When an O atom (bonded to 1 N at 1.22 Å and 1 In at 2.39 Å with an angle of 114°; bonded to the added N; 1.6 Å into the amorphous In2O3 from the interface) at an O vacancy with 2 N in place of 2 O beside it (charge +6; 0.7 Å into the amorphous In2O3 from the interface) in a stack of amorphous HfO₂/amorphous In₂O₃ heterostructure is calculated with HSE (remark: one small model of the interface; includes a wider rearrangement of the stack; an unsure alignment; atoms move off their sites; the defect has rebonded away from its first site), the IAO-derived net atomic charge q(O) in the ground state is -0.31 e.

When the etch step *GaCl + Cl2(g) → *GaCl-Cl + Cl (on 1 As), where Cl is shared with Ga (Cl2 splitting its Cl-Cl bond; once the site has reacted with 1 Cl2) on clean GaAs(110) surface (1.35 nm² cell) is calculated with r²SCAN+rVV10 (remark: the molecule first splits at other atoms; the saddle covers only a later part of the step), the Ga-Cl distance at the transition state (a bond that the reaction forms) is 2.95 Å and the TS bond distance of the Cl–Cl bond cleaved in the reaction is 3.27 Å.

We ran transition-state theory on r²SCAN+rVV10 on the reaction Si-O + H2S → Si-SH + H-O of one molecule with one Si-O bond in glassy phosphosilicate network of composition Si₃₂P₄O₇₄ with 0.125 P atoms per Si (at one 1.63 Å bond picked for a low product, with the attacked Si bonded to 4 O, and the leaving O to 2 Si at an angle of 137° to the bond) (remark: not checked against measurements; the glass is a bond-switching model; no tunnelling or back reaction) and found that its log₁₀ A (pre-exponential factor A in s⁻¹, with zero-point correction, 900 °C) is 10.2.

When the reactant complex of the gas-phase protolysis NbH3Cp2 + HI → NbH3CpI + CpH (singlet) is calculated with ωB97M-V//ωB97X-D3(BJ) (remark: not checked against measurements), the enthalpy relative to the separated reactants at 298 K is -21.8 kJ/mol.